Ag_Cu substitutional defect at the θ-CuAl2 (211) twin interface (GB solute coverage = 2.71 atoms nm⁻²) was studied in LAK + Landauer transport (remark: the same calculation in r2SCAN missed its lab check on pure metals' clean boundaries; may include another fault beside the boundary; may not be converged), where its solute-induced increase in specific grain boundary resistance equals 0.015 fΩ m², its ASR (area-specific resistance) equals 0.962 fΩ m², its average reflection probability R equals 47.3 % and its ballistic Landauer conductance per unit area equals 0.4914 ×10¹⁵ S/m².

Within PBEsol + Landauer transport, the Ta-decorated Σ17 (410)[001] symmetric tilt GB in face-centred cubic Cu (replacing Cu, 3.79 solute atoms per nm²) (remark: the same calculation in r2SCAN missed its lab check on pure metals' clean boundaries; may not be converged) is found to have a solute-induced increase in specific grain boundary resistance of 0.444 fΩ m², an ASR (area-specific resistance) of 0.572 fΩ m², an average reflection probability R of 39.5 % and a ballistic Landauer conductance per unit area of 0.6898 ×10¹⁵ S/m².

Within LAK + Landauer transport, fluorite CoSi2 Σ9 (221)[1-10] symmetric tilt grain boundary with Ti replacing Si (GB solute coverage = 2.36 atoms nm⁻²) (remark: the same calculation in r2SCAN missed its lab check on pure metals' clean boundaries; the solute changed the boundary's structure; may not be converged) is found to have a solute-induced increase in specific grain boundary resistance of 0.62 fΩ m², an ASR (area-specific resistance) of 2.67 fΩ m², an average reflection probability R of 68.3 % and a ballistic Landauer conductance per unit area of 0.2555 ×10¹⁵ S/m².

Mg at the (11-23)[1-100] symmetric tilt grain boundary in hcp Ru (substituting for Ru, 3.63 solute atoms per nm²) was studied in r²SCAN + Landauer transport (remark: this method missed its lab check on pure metals' clean boundaries; may not be converged), where its solute-induced increase in specific grain boundary resistance equals 0.067 fΩ m², its ASR (area-specific resistance) equals 0.717 fΩ m², its average reflection probability R equals 55.5 % and its ballistic Landauer conductance per unit area equals 0.7744 ×10¹⁵ S/m².

Within LAK + Landauer transport, the CsCl-type NiAl Σ3 (111)[1-10] symmetric tilt boundary with Ru replacing Ni (GB solute coverage = 7.04 atoms nm⁻²) (remark: the same calculation in r2SCAN missed its lab check on pure metals' clean boundaries; may not be converged) is found to have a solute-induced increase in specific grain boundary resistance of 0.47 fΩ m², an ASR (area-specific resistance) of 1.19 fΩ m², an average reflection probability R of 56.1 % and a ballistic Landauer conductance per unit area of 0.4728 ×10¹⁵ S/m².

Mg at the Σ5 (310)[001] symmetric tilt grain boundary in bcc W (replacing W, 3.15 solute atoms per nm²) was studied in r²SCAN + Landauer transport (remark: this method missed its lab check on pure metals' clean boundaries; may not be converged), where its solute-induced increase in specific grain boundary resistance equals 0.52 fΩ m², its ASR (area-specific resistance) equals 1.66 fΩ m², its average reflection probability R equals 59.1 % and its ballistic Landauer conductance per unit area equals 0.3565 ×10¹⁵ S/m².